{"formula": "(101) surface of α-cristobalite SiO2 bearing 2.4 trimethylsiloxy and 2.4 OH groups per square nanometer", "case": "C atom (in a molecule with no bond to the surface; bonded to 3 H and N; one of 4 alike) of intact adsorbed Mo(NtBu)2(NMe2)2, areal coverage of 0.61 per square nanometer", "xc": "PBEsol ΔSCF on r2SCAN+rVV10 geometries", "remark": "not checked against measurements; one of several forms of this termination", "C 1s CLS vs. C bonded to 3 H and N in gaseous Mo(N-t-Bu)2(NMe2)2 [eV]": -0.88}
{"formula": "rutile TiO2", "sg": "P42/mnm", "case": "Ru on Ti's site, charge 0, spin 1, about D2h symmetry, nucleus: O with 2 Ti at 1.91 to 1.97 Å and 1 Ru at 2.00 Å, 2.0 Å from the atom with the most spin, mean of 4 alike", "xc": "r2SCAN on HSE06 geometries", "electric quadrupole interaction constant eQV_zz/h of O-17 [MHz]": -3.64, "∫(ρ↑ − ρ↓) dV over the atom's Voronoi cell [electrons]": 0.052}
{"formula": "MoSi2", "sg": "I4/mmm", "case": "free-standing 2.94 nm thick (110) film, 13 atomic layers, with 5.6 F atoms/nm² adsorbed in an ordered layer on the top face", "xc": "DFT-r2SCAN", "remark": "this method missed its lab check on elements' work functions", "work function Φ averaged over both faces [eV]": 4.85}
{"formula": "gaseous HfCl3(OEt)", "case": "name: trichloro(ethoxo)hafnium", "xc": "G0W0@ωB97X-D3(BJ)//ωB97X-D3(BJ)", "remark": "not checked against measurements", "E_B of occupied level 13 (numbered from the HOMO, degenerate levels grouped) [eV]": 21.1, "E_B of occupied level 14 (numbered from the HOMO, degenerate levels grouped) [eV]": 24.5, "E_B of occupied level 15 (numbered from the HOMO, degenerate levels grouped) [eV]": 24.6, "E_B of occupied level 16 (numbered from the HOMO, degenerate levels grouped) [eV]": 31.1}
{"formula": "Be-Si co-doped h-BN-like GaN (12.5% Be, 12.5% Si of cation sites), constrained to be planar", "case": "fully relaxed, single Ga36Be6Si6N48 SQS", "xc": "DFT (LDA)", "remark": "not checked against measurements", "unit-cell dimension a [Å]": 3.193, "c-axis lattice constant [Å]": 4.633}
{"formula": "HZO (HfZrO4)", "sg": "#4", "case": "K_Hf center, alloy with an ordered atomic arrangement", "xc": "r2SCAN with HSE06 band edges", "remark": "a further charge may be stable", "most positive stable charge state [e]": 2, "minimum stable charge state [e]": -3}
{"formula": "HfO2 on Si(001) with an interfacial SiO2 layer", "case": "O atom (bonded to 1 Si at 1.62 Å and 1 Sb at 2.01 Å with an angle of 148°; bonded to the added Sb; 0.1 Å into the amorphous SiO2 from the Si/SiO2 interface at the channel's upper face) at a Si dangling bond (backed by two Si and one O) with Sb in place of the Si (charge 0; 0.3 Å into the Si from the Si/SiO2 interface at the channel's upper face) in a stack", "xc": "r2SCAN ΔSCF on HSE06 geometries", "remark": "atoms' shifts narrowly missed their lab check; one small model of the interface", "O 1s core-level shift (CLS) referenced to the same atom in the defect-free cell [eV]": -0.91}
{"formula": "bixbyite indium(III) oxide", "sg": "#206", "case": "Ag_In center, charge +1, spin 1/2, on the In site with 6 O at a mean 2.18 Å, about Ci symmetry, nucleus: In with 6 O at 2.13 to 2.22 Å, 3.87 Å from the atom with the most spin, mean of 2 alike", "xc": "r2SCAN on HSE06 geometries", "remark": "the isotropic part lacks core polarization", "isotropic part of the ¹¹⁵In hyperfine interaction [MHz]": -51.8, "¹¹⁵In anisotropic HF coupling A_aniso (A∥ = A_iso + 2A_aniso) [MHz]": 2.22}
{"formula": "zinc-blende cadmium telluride", "sg": "#216", "case": "Ge_Cd center, lowest-energy configuration for each charge state", "xc": "DFT-r2SCAN", "remark": "not checked against measurements", "elastic dipole P at charge 0, with P_ij = P δ_ij (positive for expansion of the host) [eV]": 1.7}
{"formula": "HfF4(100)", "case": "ligand transfer F* + Zn(C2H5)2 → C2H5* + ZnF(C2H5), which hands C2H5 to a top Hf atom (originally bonded to 6 F), 1.52 nm² cell", "xc": "transition-state theory on r2SCAN+rVV10", "remark": "this method missed its lab check on barriers; a higher saddle may lie on the way; the barrier may be largely the molecule's release from another site; the products lie above the transition state", "log10 of the rate constant (s⁻¹) from the adsorbed state at 150 °C": 10.9, "log10 of the rate constant (s⁻¹) from the adsorbed state at 250 °C": 11.1, "log10 of the rate constant (s⁻¹) from the adsorbed state at 350 °C": 11.2}
{"formula": "O vacancy in the near-interface region of SiO2 on polar-face Al0.25Ga0.75N", "case": "3.6 Å inside a-SiO2, from interface 1, the metal face (0001) of Al0.25Ga0.75N against SiO2, at a 2-fold Si-coordinated site", "xc": "DFT-HSE06", "remark": "one site in one model", "net spin polarization N↑ − N↓ in charge state +1 [μ_B]": 1, "closest Si–Si distance across the vacancy at charge +1 [Å]": 5.12, "maximum Hirshfeld spin moment on a single atom (Si), charge state +1 [μ_B]": 0.66}
{"formula": "isolated H2 molecule on free-standing monolayer 1H-MoTe2 with one missing Te atom in the upper face", "xc": "r2SCAN+rVV10", "remark": "r2SCAN+rVV10 missed its lab check on the few such cases measured; one such state, which may not be the lowest", "energy of the dissociatively chemisorbed state relative to the isolated molecule and sheet [eV]": -0.86}